Experiment gives CdGeAs2 (I-42d) a formation enthalpy of -64.8 kJ/mol. chalcopyrite CdGeAs2 was studied in PET-MAD-S 1.6 (machine-learned potential), where its formation energy from the elements equals -0.1 eV/atom.
Within r2SCAN+D4, O2 S2 Sb4 Se1 Te1 (P-1, No. 2) (P-1 chemical order, 67% hetero-pairs) (remark: doubtful: it includes the strain energy of another functional's geometry) is found to have a formation energy from the elements of -0.7 eV/atom.